Calculated properties

TiMnSb (P4/nmm) by PET-OMat-S (machine-learned potential) -> V/N 17.4 Å3/atom